Calculated properties

When thermal ALD of Ir on Ir(211) using Ir(CH₂CHCH₂)₃ and CH₃OH (doses: 10 Pa for 2 s then 100 Pa for 10 s, with 5 s purges) is calculated with a mean-field microkinetic model on r2SCAN+rVV10//rev-vdW-DF2 (worse than guessing on published processes) (remark: this model missed its lab check; every site acts as a step edge in the model; the precursor already loosens a ligand as it lands; the model has no sink for the precursor's carbon, so any that stays limits growth; unlimited, CVD-like growth from an endless supply of gas, with solid C favoured), the net Ir GPC at 100 °C is 13 atoms/nm².